Calculated properties

r²SCAN predicts that the O–vacancy complex in Ti (P6<sub>3</sub>/mmc, #194) (nearest neighbors of O: 5 Ti) (remark: not checked against measurements; a site further from the vacancy may bind it more) has an interstitial O–vacancy binding energy without zero-point correction (positive = attractive) of -0.03 eV and a ZPE-corrected binding energy of interstitial oxygen to the vacancy (positive for attraction) of -0.02 eV. r²SCAN+rVV10 on rescaled r²SCAN geometries gives the O–vacancy complex in Pt (Fm-3m, #225) (nearest neighbors of O: 3 Pt) (remark: not checked against measurements; run without spin, though r2SCAN would give the crystal moments) an interstitial O–vacancy binding energy without zero-point correction (positive = attractive) of 1.07 eV and an O–vacancy binding energy (relative to interstitial O, positive for attraction, with r2SCAN ZPE correction) of 1.08 eV. r²SCAN+rVV10 on rescaled r²SCAN geometries predicts that O trapped at a vacancy in Cu (Fm-3m) (O next to 4 Cu) (remark: not checked against measurements) has an interstitial O–vacancy binding energy without zero-point correction (positive = attractive) of 0.99 eV and an O–vacancy binding energy (relative to interstitial O, positive for attraction, with r2SCAN ZPE correction) of 1.02 eV. r²SCAN predicts that O trapped at a vacancy of Si in Ni3Si (Pm-3m) (O next to 4 Ni) (remark: not checked against measurements) has an interstitial O–vacancy binding energy without zero-point correction (positive = attractive) of 1.43 eV and a ZPE-corrected binding energy of interstitial oxygen to the vacancy (positive for attraction) of 1.48 eV. RPBE on rescaled r²SCAN geometries predicts that oxygen trapped by the aluminum vacancy in intermetallic TiAl (P4/mmm, #123) (1 Al and 4 Ti around O, with one Ti hop giving V_Ti + Ti_Al) (remark: not checked against measurements; run without spin, though r2SCAN would give the crystal moments) has an interstitial O–vacancy binding energy without zero-point correction (positive = attractive) of 1.39 eV and an O–vacancy binding energy (relative to interstitial O, positive for attraction, with r2SCAN ZPE correction) of 1.40 eV. r²SCAN+rVV10 on rescaled r²SCAN geometries predicts that oxygen trapped by the aluminum vacancy in intermetallic NiAl (Pm-3m, #221) (4 Al and 1 Ni around O, with one Ni hop giving V_Ni + Ni_Al) (remark: not checked against measurements; the lone vacancy reconstructs, with one Ni atom moved from its own site to a site of Al) has an interstitial O–vacancy binding energy without zero-point correction (positive = attractive) of 1.59 eV and an O–vacancy binding energy (relative to interstitial O, positive for attraction, with r2SCAN ZPE correction) of 1.61 eV. r²SCAN+rVV10 on rescaled r²SCAN geometries gives oxygen trapped by the titanium vacancy in titanium aluminum carbide Ti<sub>2</sub>AlC (P6<sub>3</sub>/mmc, #194) (3-fold Ti-coordinated O, one Al atom transferred from the Al to the Ti sublattice) (remark: not checked against measurements; the lone vacancy reconstructs, with one Al atom moved from its own site to a site of Ti) an interstitial O–vacancy binding energy without zero-point correction (positive = attractive) of 0.68 eV and an O–vacancy binding energy (relative to interstitial O, positive for attraction, with r2SCAN ZPE correction) of 0.68 eV. RPBE on rescaled r²SCAN geometries gives oxygen trapped by the aluminum vacancy in intermetallic ScAl (Pm-3m, #221) (oxygen with 1 Al and 4 Sc in its coordination shell) (remark: not checked against measurements) an interstitial O–vacancy binding energy without zero-point correction (positive = attractive) of 0.63 eV and an O–vacancy binding energy (relative to interstitial O, positive for attraction, with r2SCAN ZPE correction) of 0.62 eV. PBEsol on rescaled RPBE geometries predicts that the O–vacancy complex in Ni (Fm-3m, #225) (FM, O coordinated by 4 Ni) (remark: not checked against measurements) has an interstitial O–vacancy binding energy without zero-point correction (positive = attractive) of 1.29 eV and an energy released on trapping interstitial oxygen at the vacancy (positive if exothermic, with RPBE zero-point correction) of 1.32 eV. r²SCAN predicts that oxygen trapped by the titanium vacancy in titanium silicide TiSi<sub>2</sub> (Fddd, #70) (nearest neighbors of O: 2 Si) (remark: not checked against measurements) has an interstitial O–vacancy binding energy without zero-point correction (positive = attractive) of 1.61 eV and a ZPE-corrected binding energy of interstitial oxygen to the vacancy (positive for attraction) of 1.62 eV. r²SCAN gives O trapped at a vacancy in Ir (Fm-3m) (O next to 3 Ir) (remark: not checked against measurements) an interstitial O–vacancy binding energy without zero-point correction (positive = attractive) of 2.00 eV and a ZPE-corrected binding energy of interstitial oxygen to the vacancy (positive for attraction) of 2.03 eV.